According to r²SCAN ΔSCF, a Zn atom (with a share of the trapped electrons; neighbours O at 1.97, 2.13 and 2.17 Å; nearest metal In at 2.63 Å; 1.83 Å from the defect) at an O vacancy holding one H (charge -1; as H on metal; the missing O was bonded to 2 In, 1 Ga and 1 Zn; nearest metals Zn at 1.8 Å, In at 1.8 Å, Ga at 1.9 Å, In at 2.7 Å and Ga at 3.3 Å) in InGaZnO₄ quenched into the amorphous state at 270 K ps⁻¹ (remark: not checked against measurements; a learned potential made the glass; it may ionize in a larger cell; metals trap two of the electrons, and in HSE06 such forms are almost never as stable as charge +1; includes a lasting rearrangement of the glass; without the cell's charged background, about 0.2 eV higher per unit of positive charge) has a Zn 2p binding energy relative to the average for zinc in the defect-free film of -0.07 eV.
According to r²SCAN ΔSCF, a Zn atom (with a share of the trapped electrons; neighbours O at 2.00, 2.00 and 2.18 Å; nearest metal Zn at 2.41 Å; 2.6 Å from the defect) at interstitial H (charge -1; as a hydroxyl; nearest metals Zn at 2.5 Å, Zn at 2.5 Å, Zn at 2.6 Å, Zn at 2.6 Å and Zn at 3.1 Å) in amorphous gallium-zinc oxide (1:5 Ga:Zn) (remark: not checked against measurements; a learned potential made the glass; metals trap two of the electrons, and in HSE06 such forms are almost never as stable as charge +1; includes a lasting rearrangement of the glass; without the cell's charged background, about 0.2 eV higher per unit of positive charge) has a Zn 2p binding energy relative to the average for zinc in the defect-free film of -0.30 eV.
According to HSE06 ΔSCF on r²SCAN geometries, a Zn atom (with a share of the trapped electrons; neighbours O at 1.93, 1.97 and 2.10 Å; nearest metal Zn at 2.44 Å; 2.42 Å from the defect) at interstitial H (charge -1; as a hydroxyl; nearest metals Ga at 2.4 Å, Zn at 2.4 Å, Zn at 2.7 Å, Zn at 3.1 Å and Zn at 3.2 Å) in amorphous gallium-zinc oxide (1:1 Ga:Zn) (remark: not checked against measurements; a learned potential made the glass; metals trap two of the electrons, and in HSE06 such forms are almost never as stable as charge +1; includes a lasting rearrangement of the glass; without the cell's charged background, about 0.2 eV higher per unit of positive charge) has a Zn 2p binding energy relative to the average for zinc in the defect-free film of 0.33 eV.
According to HSE06 ΔSCF on r²SCAN geometries, a Zn atom (neighbours O at 1.91, 2.01 and 2.05 Å; H at 1.67 Å; nearest metal Zn at 2.66 Å; 1.67 Å from the defect) at an O vacancy holding one H (charge -1; as H on metal; the missing O was bonded to 2 In and 2 Zn; nearest metals In at 1.3 Å, In at 1.7 Å, In at 2.8 Å, Zn at 3.8 Å and Ga at 3.8 Å) in amorphous InGaZnO_x (In/Ga/Zn molar ratio 3/1/2) (remark: not checked against measurements; a learned potential made the glass; metals trap two of the electrons, and in HSE06 such forms are almost never as stable as charge +1; without the cell's charged background, about 0.2 eV higher per unit of positive charge) has a Zn 2p binding energy relative to the average for zinc in the defect-free film of 0.12 eV.
According to r²SCAN ΔSCF, a Zn atom (neighbours O at 1.85, 1.98 and 2.03 Å; H at 1.69 Å; nearest metal Zn at 2.83 Å; 1.69 Å from the defect) at an O vacancy holding two H (charge +2; as one H on metal and a hydroxyl; the missing O was bonded to 2 In and 2 Zn; nearest metals Zn at 2.0 Å, In at 2.1 Å, In at 2.6 Å, Zn at 3.0 Å and Zn at 3.0 Å) in amorphous indium-zinc oxide (1:2 In:Zn) (remark: not checked against measurements; a learned potential made the glass; without the cell's charged background, about 0.2 eV higher per unit of positive charge) has a Zn 2p binding energy relative to the average for zinc in the defect-free film of 0.39 eV.
At the HSE06 ΔSCF on r²SCAN geometries level, a Zn atom (neighbours O at 1.88, 1.93 and 2.16 Å; H at 1.67 Å; nearest metal In at 3.00 Å; 1.67 Å from the defect) at interstitial H (charge -1; as H on metal; nearest metals Zn at 1.7 Å, Zn at 1.9 Å, In at 2.2 Å, Zn at 2.7 Å and Ga at 3.5 Å) in amorphous InGaZnO_x (In/Ga/Zn molar ratio 1/1/2) (remark: not checked against measurements; a learned potential made the glass; usually not the lowest form at this charge; without the cell's charged background, about 0.2 eV higher per unit of positive charge) shows a Zn 2p binding energy relative to the average for zinc in the defect-free film of 0.01 eV.
According to HSE06 ΔSCF on r²SCAN geometries, a Zn atom (neighbours O at 1.96, 2.00 and 2.12 Å; H at 1.57 Å; nearest metal Zn at 2.73 Å; 1.57 Å from the defect) at an O vacancy holding two H (charge 0; as two H on metals; the missing O was bonded to 1 Ga and 3 Zn; nearest metals Zn at 2.0 Å, Zn at 2.1 Å, Ga at 2.6 Å, Zn at 2.8 Å and Zn at 3.3 Å) in amorphous InGaZnO_x (In/Ga/Zn molar ratio 1/3/6) (remark: not checked against measurements; a learned potential made the glass) has a Zn 2p binding energy relative to the average for zinc in the defect-free film of 0.76 eV.
At the LAK ΔSCF on r²SCAN geometries level, a Zn atom (neighbours O at 1.88, 1.94 and 2.11 Å; H at 1.62 Å; nearest metal Zn at 2.72 Å; 1.62 Å from the defect) at interstitial H (charge -1; as H on metal; nearest metals Zn at 1.6 Å, In at 2.0 Å, Zn at 3.0 Å, Ga at 3.1 Å and Zn at 3.2 Å) in amorphous InGaZnO_x (In/Ga/Zn molar ratio 5/1/6) (remark: not checked against measurements; a learned potential made the glass; usually not the lowest form at this charge; without the cell's charged background, about 0.2 eV higher per unit of positive charge) shows a Zn 2p binding energy relative to the average for zinc in the defect-free film of 0.03 eV.